Computed values

| formula | case | functional | remark | thermodynamic threshold (T = 0 K) [eV] |
|---|---|---|---|---|
| gas-phase dissociative ionization e⁻ + SH(OiPr) → S(OiPr)⁺ + H + 2 e⁻ | - | PBE0-D3(BJ)//ωB97X-D3(BJ) | not checked against measurements | 11.47 |
| the gas-phase dissociative ionization e⁻ + TiCl(OH)3 → TiCl(OH)2 + OH⁺ + 2 e⁻ | - | CCSD(T)//ωB97X-D3(BJ) | not checked against measurements; some of this molecule's thresholds have a large triples correction | 17.46 |
| gas-phase dissociative electron attachment e⁻ + AlH2(OEt) → AlH(OEt) + H⁻ | - | r2SCAN-D4//ωB97X-D3(BJ) | not checked against measurements | 2.72 |
| gas-phase dissociative ionization e⁻ + Ti(NMe2)(OH)3 → Ti(OH)3⁺ + NMe2 + 2 e⁻ | - | r2SCAN-D4//ωB97X-D3(BJ) | not checked against measurements | 10.21 |
| the gas-phase ion-pair formation e⁻ + dmp → CH2NMe2⁻ + C2H4⁺ + e⁻ | parent molecule: 3-dimethylaminopropyl radical | ωB97M-V//ωB97X-D3(BJ) | not checked against measurements | 11.16 |
| AlH3⁻ formation from gaseous AlH3(C2H4) by electron-induced dipolar dissociation with loss of C2H4⁺ | - | r2SCAN-D4//ωB97X-D3(BJ) | not checked against measurements | 10.11 |
| gas-phase dissociative electron attachment e⁻ + RhMe2 → RhMe⁻ + CH3 | - | ωB97M-V//ωB97X-D3(BJ) | not checked against measurements | 1.52 |
| gas-phase dissociative ionization e⁻ + SH(NEtMe) → S(NEtMe)⁺ + H + 2 e⁻ | - | PBE0-D3(BJ)//ωB97X-D3(BJ) | not checked against measurements | 10.44 |
| the gas-phase ion-pair formation e⁻ + Zr(CF3)(OMe)3 → Zr(CF3)(OMe)2⁺ (rearranged) + OCH3⁻ + e⁻ | - | B2GP-PLYP-D3(BJ)//ωB97X-D3(BJ) | not checked against measurements | 8.55 |
| dissociative attachment of a free electron to RuF(CO)4 (gas phase, products Ru(CO)4⁻ and F) | - | B2GP-PLYP-D3(BJ)//ωB97X-D3(BJ) | not checked against measurements | 1.24 |
| dissociative ionization of gas-phase NCl2 by electron impact to give NCl⁺ + Cl + 2e⁻ | - | PBE0-D3(BJ)//ωB97X-D3(BJ) | not checked against measurements | 13.00 |
| dissociative ionization of gaseous CH2I into CHI + H⁺ + 2 e⁻ by electron impact | - | PBE0-D3(BJ)//ωB97X-D3(BJ) | not checked against measurements; a ground state's spin is unsure | 18.19 |